DFT results

Within SG4, silicon replacing rhodium in B2 InRh (substitution level 1/16) is found to have a substitution energy E$_{sub}$ of 2.29 eV.

Selenium replacing sulfur in Zn$_3$MgSTe$_3$ [Amm2] (substitution level 1/4) was studied in r2SCAN+D3(BJ), where its substitution energy E$_{sub}$ equals 0.03 eV.

Fe substituting for In (next to 2 In and 10 Sr) in Sr7In3O2 [P2/m] (1 in 6) was studied in PBEsol, where its substitution energy E$_{sub}$ equals 3.21 eV.

Within r2SCAN, platinum replacing palladium (site 4 of 4) in Pd$_9$Ti$_2$Y [P4/mmm] (substitution level 1/18) is found to have a substitution energy E$_{sub}$ of -0.40 eV.

Within PBEsol, lead replacing tin in Sn$_{12}$SrNa$_{10}$ [I$\bar{4}$3m] (substitution level 1/24) is found to have a substitution energy E$_{sub}$ of 0.19 eV.

Tin replacing zinc in zinc-blende ZnS (substitution level 1/16) was studied in PET-OMat-S+D3(BJ) (machine-learned potential), where its substitution energy E$_{sub}$ equals 2.04 eV.

Within r2SCAN, hafnium replacing vanadium in L12 Pt$_3$V (substitution level 1/8) is found to have a substitution energy E$_{sub}$ of -2.22 eV.

Potassium replacing strontium (12-fold site) in strontium pyrotantalate [Cmcm] (substitution level 1/8) was studied in PBEsol, where its substitution energy E$_{sub}$ equals 4.56 eV.